Computed values

## Ta3WC4 (Pmmm)
r²SCAN results
density of states within about 0.2 eV of the Fermi level: 0.343 states/eV per atom

## CaMgHfGe2 (Cmmm), biaxially strained by -1% in the (001) plane
GGA-PBEsol results
density of states within about 0.2 eV of the Fermi level: 0.279 states/eV per atom
energy relative to the unstrained cell: 2.037 meV/atom
mean in-plane stress, positive in tension: -1.563 GPa

## Sn3As2 (Pn-3m)
GGA-PBEsol results
remark: doubtful: the k-mesh, or the interpolation on it, may be too coarse
density of states within about 0.2 eV of the Fermi level: 0.275 states/eV per atom

## PtSi (P63/mmc)
DFT-LDA results
density of states within about 0.2 eV of the Fermi level: 0.354 states/eV per atom
mean Fermi velocity: 8.765 10⁵ m/s

## L12 Ni3Ge (Pm-3m)
GGA-PBEsol results
remark: doubtful
density of states within about 0.2 eV of the Fermi level: 0.474 states/eV per atom

## VZrS2Se2 (P3m1), with the lattice vectors of HfZrS2Se2
r²SCAN results
density of states within about 0.2 eV of the Fermi level: 0.344 states/eV per atom
spin polarisation near the Fermi level: 79.32 %
largest spin moment on one atom: 1.466 μB

## Hf2ZrTiN4 (C2/m), +3% shear deformation between [001] and [010]
DFT-LDA results
density of states within about 0.2 eV of the Fermi level: 0.362 states/eV per atom

## SnSeTe (P63mc)
TPSS results
density of states within about 0.2 eV of the Fermi level: 0.588 states/eV per atom

## W3Ge2Si4 (Cm), +1.5% biaxial strain in the (100) plane
optB86b-vdW results
remark: doubtful
density of states within about 0.2 eV of the Fermi level: 0.130 states/eV per atom

## ordered Sn0.5Ge0.5 (Pmna)
DFT-LDA results
density of states within about 0.2 eV of the Fermi level: 0.108 states/eV per atom

## Mo2Fe (Fmmm), uniaxial strain ∥ [001]: +3%, transverse dimensions constant
GGA-PBE results
density of states within about 0.2 eV of the Fermi level: 0.705 states/eV per atom
mean Fermi velocity: 5.171 10⁵ m/s
spin polarisation near the Fermi level: 10.01 %
largest spin moment on one atom: 2.322 μB
energy relative to the unstrained cell: 11.83 meV/atom
uniaxial stress, positive in tension: 9.025 GPa

## Mn2P2S3Te3, two-dimensional (2D) nanosheet
PW91 results
density of states within about 0.2 eV of the Fermi level: 0.340 states/eV per atom
spin polarisation near the Fermi level: 48.47 %
largest spin moment on one atom: 4.038 μB

## BaPtSb (P-6m2)
r²SCAN results
density of states within about 0.2 eV of the Fermi level: 0.620 states/eV per atom

## W3Ni2Al4 (C222)
GGA-PBEsol results
density of states within about 0.2 eV of the Fermi level: 0.739 states/eV per atom

## FePtPd2 (F-43m), with the lattice vectors of FePtNi2
GGA-PBE results
density of states within about 0.2 eV of the Fermi level: 0.836 states/eV per atom
mean Fermi velocity: 3.456 10⁵ m/s
spin polarisation near the Fermi level: -10.70 %
largest spin moment on one atom: 2.810 μB

## FeIr3Ni2Si3 (P3m1)
rSCAN results
density of states within about 0.2 eV of the Fermi level: 0.478 states/eV per atom
spin polarisation near the Fermi level: -14.57 %
largest spin moment on one atom: 2.453 μB